rhombohedral GdLiTe₂ (R3̄m), Mössbauer hyperfine parameters of 155Gd | r2SCAN+rVV10 | isomer shift δ at the Gd site referred to a source embedded in SmPd₃: 0.53 mm/s | electric quadrupole interaction parameter eQV_zz for gadolinium: -0.17 mm/s | EFG Vzz (Gd): -0.38 ×10²¹ V/m² | quadrupole asymmetry parameter for gadolinium: 0.17
Gd2Al3Ge4 (Cmce), 155Gd Mössbauer spectrum | r2SCAN | isomer shift δ at the Gd site referred to a source embedded in SmPd₃: 0.61 mm/s | electric quadrupole interaction parameter eQV_zz for gadolinium: 1.05 mm/s | EFG Vzz (Gd): 2.40 ×10²¹ V/m² | quadrupole asymmetry parameter for gadolinium: 0.76